| Crystal | Space group | Case | Functional | Volume [Å³/atom] |
|---|---|---|---|---|
| copper bismuth telluride (CuBiTe) | Pmn2₁ | - | DFT-HSE06 | 25.5 |
| ordered Mg₀.₇₅Zn₀.₂₅Se₀.₂₅Te₀.₇₅ | Cm | -0.75% (100) biaxial strain | DFT-r2SCAN | 30.3 |
| VRu2Zn | P4/mmm | at 16 GPa | DFT-HSE06 | 12.5 |
| magnesium cadmium selenide (MgCd₅Se₆) | C222 | - | DFT-r2SCAN | 28.4 |